Simulation summary

diamond cubic Si [Fd-3m], Sb on Si's site next to Zn on Si's site, charge 0, spin 1/2, about Cs symmetry, nucleus: Si with 1 Zn at 2.32 Å and 3 Si at 2.33 to 2.34 Å, 4.01 Å from the atom with the most spin
functional: HSE06
remark: probably depends on the cell's size
net spin on the atom (in its Voronoi cell): 0.005 electrons
net s spin on the atom (in its PAW sphere): -0.001 electrons
net p spin on the atom (in its PAW sphere): 0.001 electrons
net d spin on the atom (in its PAW sphere): 0.002 electrons

3C-carborundum, V_Si–O_C center, 3C polytype, charge +1, spin 3/2, about C3v symmetry, nucleus: Si with 4 C at 1.84 to 1.89 Å, 1.84 Å from the atom with the most spin, mean of 6 alike
functional: DD-PBE0 on HSE06 geometries
remark: a state with opposed spins is lower; not HSE06's ground state
net spin on the atom (in its Voronoi cell): 0.012 electrons